Calculated properties

[r2SCAN+U] Mg2CrV3O8 (R-3): average Bader volume per Mg atom = 5.2 Å³, average Bader volume per Cr atom = 7.6 Å³, average Bader volume per V atom = 7.8 Å³, average Bader volume per O atom = 13.4 Å³
[hybrid DFT (HSE06)] CsAg2SbCl6 (R3): theoretical lowest direct bandgap = 3.96 eV, bandgap calculated with spin–orbit coupling (SOC) = 3.71 eV, theoretical direct gap Eg,dir with spin-orbit coupling included = 3.75 eV
[hybrid DFT (HSE06)] CaHg2CdF8 (I-4m2): theoretical energy gap = 4.07 eV
[r2SCAN+rVV10] HgOsBr6 (C2/c): magnetization M = 0.00 μ_B/atom
[DFT (r2SCAN)] CmCoH6 (R-3m): occupation number n_6d per Cm atom = 1.9, occupied Cm 6d band center relative to the VBM = -3.79 eV, occupation number n_5f per Cm atom = 7.1, occupied Cm 5f band center relative to the VBM = -2.74 eV, number of electrons in occupied 3d states per Co atom = 7.9, occupied Co 3d band centre relative to the VBM = -1.67 eV
[DFT (r2SCAN)] Sc3Co2Ge4 (C2/m): number of electrons in occupied 3d states per Sc atom = 1.9, EF-referenced center of mass of the occupied Sc 3d partial DOS = -2.14 eV, number of electrons in occupied 3d states per Co atom = 7.9, EF-referenced center of mass of the occupied Co 3d partial DOS = -2.08 eV, number of electrons in occupied 4s states per Ge atom = 1.4, EF-referenced center of mass of the occupied Ge 4s partial DOS = -9.20 eV
[hybrid DFT (HSE06)] La4FeO8 (Cmmm): maximum absolute local magnetic moment on Fe (atomic-sphere integration) = 3.11 μ_B, maximum absolute local magnetic moment on O (atomic-sphere integration) = 0.11 μ_B
[r2SCAN shifted to the HSE06 gap] KNaY2F8 (Pmmm): long-wavelength refractive index = 1.46, ε∞ = 2.13, RI at 589 nm = 1.47, zero-frequency electronic birefringence Δn(0) = 0.010, refractive-index anisotropy at 589 nm = 0.010, νd = 100
[DFT (r2SCAN)] Au3GeP7 (P2_1/m): Au 5d projected DOS at the Fermi level (states/eV per Au atom) = 0.045, Ge 4s projected DOS at the Fermi level (states/eV per Ge atom) = 0.043, Ge 4p projected DOS at the Fermi level (states/eV per Ge atom) = 0.021, P 3p projected DOS at the Fermi level (states/eV per P atom) = 0.059
[DFT (r2SCAN)] IrAgZn4 (C2/m): ε1 at 633 nm = -7.5, imaginary part of the dielectric function at 633 nm = 13
[r2SCAN+rVV10] C12H15BrN2O2 (P2_1/m): average electron effective mass = 11.00 m₀
[hybrid DFT (HSE06)] RaClF (P4/nmm): theoretical energy gap = 6.97 eV
[hybrid DFT (HSE06)] Cu2Au5In (I4/mmm): theoretical energy gap = 0.00 eV
[DFT (r2SCAN)] Mg6Ga5Bi (Cmmm): formation energy = -0.10 eV per atom
[DFT (r2SCAN)] La6Ni3Zn (P2_1/m): zz component of the Zn electric-field-gradient tensor in its principal axis system = 2.23 ×10²¹ V/m², (Vxx − Vyy)/Vzz at the Zn site = 0.86, modulus of the zinc nuclear quadrupole coupling e²Qq/h = 6.57 MHz, highest-frequency Zn NQR line = 1.78 MHz
[DFT (r2SCAN)] Ru6Ga5Sb (Immm): ρλ along the worst axis = 9.27 ×10⁻¹⁶ Ω m²